Formula  Case  Functional  Remark  Net Bader charge per area of the lower RuAl [e/nm²]  Net Bader charge per area of the W2C [e/nm²]  Net Bader charge per area of the upper RuAl [e/nm²]
the CsCl-type RuAl(110) / about 10 Å of melt-quenched W2C / CsCl-type RuAl(110) junction  the lowest in energy of 3 small samples, listed from the bottom up, close-packed rows parallel  r²SCAN  a learned potential made the glass  1.1  -2.5  1.4